Q: What does PBEsol ΔSCF on r2SCAN+rVV10 geometries give for a C atom (bonded to O and 2 C) of intact adsorbed acetylacetone (enol) on C-type (bixbyite) In₂O₃(111) without adsorbates (at a coverage of 0.56/nm²) (remark: at best metastable, as a reacted form is lower)?
A: The EB(C 1s) (adsorbate-free surface E_vac = 0, calibrated to one experimental line) is 291.08 eV.

Task: estimate the r2SCAN with half a core hole result for an O atom (neighbours Ga at 1.83 Å (which has 4 O), Ga at 1.86 Å (5 O), In at 2.16 Å (6 O)) in amorphous oxide of In and Ga in the atomic ratio 1:1 (undefected host, quenched structure no. 6, broadening width 1 eV, energies corrected to reproduce the experimental peak in ZnO) (remark: such values missed their lab check; a learned potential made the glass).
Answer: O K-edge absorption threshold (taken at a cross-section of 0.25 Mb) 532.86 eV, O K-edge absorption centroid position in the 528–548 eV window 538.99 eV, position of the 1st of 2 absorption peaks at the O K edge 534.9 eV and hν at the 2nd of 2 O K-edge absorption maxima 536.7 eV

Task: estimate the HISS + one-dimensional multiphonon theory with HSE06 coupling result for N on the B site in c-BN (total magnetic moment 1 μB for q = +1 and 0 μB for q = 0) (remark: from an extrapolated curve; other routes probably dominate; depends on where the coupling is taken; such values missed their lab check badly, and real capture can be far faster).
Answer: direct MPE electron capture cross section at room temperature (initial charge +1) 2.9e-22 cm²

Task: estimate the rev-vdW-DF2 result for an ordered monolayer of the carboxylic acid C12H25NO2 (R-COOH → RCOO* + ½ H2, R = 11-aminoundecyl) on pristine Pt(111) (remark: not checked against measurements; a small difference, which magnifies errors).
Answer: reaction energy per additional molecule as coverage goes from 3.75 to 4.28 nm⁻² (negative if favourable) -1.1 eV and reaction energy per additional molecule as coverage goes from 4.28 to 5.00 nm⁻² (negative if favourable) -1.1 eV

Task: estimate the LAK on r2SCAN geometries result for an O atom (bonded to 1 In, 1 Ga and 1 Zn; 2.32 Å from the defect) at an O vacancy with one H 2.1 Å away (charge -1; as H on metal; the missing O was bonded to 2 Ga and 1 Zn; the metals nearest to the vacant site are Ga at 1.4 Å, Ga at 1.4 Å, Zn at 1.9 Å, Ga at 3.8 Å and In at 3.8 Å) in low-density amorphous InGaZnO₄ (5.24 g/cm³) (remark: such values missed their lab check; a learned potential made the glass; metals trap two of the electrons, and in HSE06 such forms are almost never as stable as charge +1).
Answer: NQCC C_Q for ¹⁷O -6.59 MHz

Q: What does DFT (r2SCAN) give for the 11 non-hydroxyl O atoms (those within 4 Å of the defect) at interstitial H (charge -1; as a hydroxyl; nearest metals Zn at 2.5 Å, Ga at 2.5 Å, Zn at 2.5 Å, Ga at 2.7 Å and Zn at 3.0 Å) in amorphous In-Ga-Zn-O (In:Ga:Zn = 1:3:6) (remark: not checked against measurements; a learned potential made the glass; metals trap two of the electrons, and in HSE06 such forms are almost never as stable as charge +1; includes a lasting rearrangement of the glass; without the cell's charged background, about 0.2 eV higher per unit of positive charge)?
A: The initial-state contribution to the mean oxygen 1s binding-energy shift from the same atoms in the absence of the defect is -0.04 eV.

Q: What does PBEsol ΔSCF on r2SCAN+rVV10 geometries give for a C atom (in C2H5OZn; bonded to 3 H and C) of the adsorbed product of the step O-ZnEt* + H2O2 → O-Zn(OEt)* + H2O (earlier: ZnEt2 binds at O-H and loses Et as C2H6) on hydroxylated wurtzite ZnO(0001) surface with 5.6 OH per nm² in bridge sites (at a coverage of 0.92/nm²) (remark: not checked against measurements; the slab has an unscreened polarization field; the product may have lower forms)?
A: The C 1s BE shift relative to C bonded to 3 H and C in isolated gas-phase DEZ is -2.20 eV.

Task: estimate the DFT (r2SCAN) result for an O atom (bonded to 4 In; 2.42 Å from the defect) at interstitial H (charge -1; as H on metal; nearest metals In at 1.8 Å, In at 2.1 Å, In at 2.4 Å, Zn at 3.0 Å and Zn at 3.1 Å) in amorphous oxide of In and Zn in the atomic ratio 2:1 (remark: such values missed their lab check; a learned potential made the glass; usually not the lowest form at this charge).
Answer: NQCC C_Q for ¹⁷O 2.52 MHz and quadrupolar asymmetry parameter ηQ 0.34

Q: What does HSE06 on r2SCAN geometries give for an O atom (bonded to 2 Ga and 1 Zn at 1.80 to 2.10 Å) in amorphous oxide of Ga and Zn in the atomic ratio 5:1 (melt-quench model no. 7, without defects) (remark: such values missed their lab check; a learned potential made the glass)?
A: The NQCC C_Q for ¹⁷O is 5.37 MHz.

Task: estimate the harmonic transition-state theory on RPBE//rev-vdW-DF2 result for the TiSi₂(111) surface reaction SiH₃CH₃* → SiH₂CH₃* + H* (C54 structure, Si-terminated slab, 15.4 at./nm² of preadsorbed F) (supercell area of 1.36 nm²) (remark: the surface itself rearranges; the layer rearranges into a lower form than its reference; the layer has a lower arrangement that the search missed; counts from the reactant's rearranged layer; the top may be too high, as its layer is in a higher form than the reactant's; may include a further rebuilding of the surface; the reactant is unbound in this method, so this means little).
Answer: log10 of the forward rate coefficient in s⁻¹ at 200 °C -20.5, log10 of the forward rate coefficient in s⁻¹ at 300 °C -15.1 and log10 of the forward rate coefficient in s⁻¹ at 400 °C -11.3

Q: What does hybrid DFT (HSE06) give for Sb on the Si site in sinoite (Si₂N₂O) (total magnetic moment 0 μB for q = -1 and 1 μB for q = -2) (remark: one charge is never the lowest (negative U); the same atoms are lower as another defect)?
A: The (−/2−) level relative to the valence band maximum is 5.81 eV and the (−/2−) level's depth below the conduction band minimum is 0.78 eV.

Q: What does DFT (r2SCAN) give for a pair made of N on the O site and N on the O site in monoclinic ZrO₂ (charge +2, at a 3-fold site of O, C1 symmetry, local vibrational mode: the only one, mainly a stretch of N-N) (remark: its lab check passed, but had no case like this; the ground state's spin is unsure)?
A: The ν_harm is 1459 cm^-1 and the harmonic wavenumber ν̃ with both of the defect's nitrogen-14 atoms replaced by nitrogen-15 is 1410 cm^-1.